Simulation summary

[GGA-PBEsol] Li2Ca4ZnCd (space group R-3m), -1.5% biaxial strain in the (0001) plane: atomic volume = 26.3 Å³ per atom
[GGA-PBEsol] tetragonal LiInO2, +3% biaxial strain in the (001) plane, other dimensions held (remark: doubtful): directional harmonic mean hole mass ⟨1/m_h*⟩⁻¹ = 1.450 m_e